Simulation summary

HSE run on (100)-oriented FeIr₂Rh surface (I4/mmm), 5.7 Å thin film finished: total magnetic moment per atom = 1.18 Bohr magnetons per atom
mTASK run on YMn3Al2Ga2O12 (C2/m) (remark: not the ground state) finished: total magnetic moment per atom = 0.60 Bohr magnetons per atom
GGA-PBEsol run on ZrMnPt₂, (100) film, ca. 8 Å thick, outermost manganese exchanged for titanium (remark: doubtful) finished: total magnetic moment per atom = 0.27 Bohr magnetons per atom
GGA-PBEsol run on PtNi₅ (P4/mmm) finished: total magnetic moment per atom = 0.57 Bohr magnetons per atom
GGA-PBEsol run on (112̄0)-oriented MnCo₃ surface (P6̄m2), 3.7 Å thin film (remark: doubtful: the cells may differ in a second way, such as a distortion that only some of them made, so their differences needn't come from the stated change) finished: total magnetic moment per atom = 2.20 Bohr magnetons per atom
PBEsol+SOC run on RbHoS₂ (R3̄m) (remark: not the ground state) finished: total magnetic moment per atom = 0.97 Bohr magnetons per atom
r2SCAN-L run on CoNi4 (C2/m) finished: total magnetic moment per atom = 0.85 Bohr magnetons per atom
PBEsol+SOC run on (110)-oriented FeCo₄Al₃ surface (P4/mmm), 4.0 Å thin film finished: total magnetic moment per atom = 0.74 Bohr magnetons per atom
HSE12 run on TiHg, (101) film, about 14 Å thick, with Ag for the outermost Hg finished: total magnetic moment per atom = 0.80 Bohr magnetons per atom
HISS run on CrGe₂F₆ (P1̄), sheet, 1-layer finished: total magnetic moment per atom = 0.44 Bohr magnetons per atom
HSE run on (100)-oriented FePd₂Cu surface (I4/mmm), 9.7 Å thin film (remark: doubtful: the cells may be in different spin or electronic states, so their differences needn't come from the stated change) finished: total magnetic moment per atom = 1.00 Bohr magnetons per atom
AM05 run on KAgReCl₆ (P312) finished: total magnetic moment per atom = 0.33 Bohr magnetons per atom